Simulation summary

[MACE-MPA-0 (machine-learned potential)] LuGa2AlO6 (space group R3): bulk modulus K = 177 GPa
[LDA] Zr4S3Se3Te2 (space group Pm), on the lattice of Mo4S3Se3Te2: electronic DOS in a window of about ±0.4 eV centered on the Fermi energy = 0.700 states/eV per atom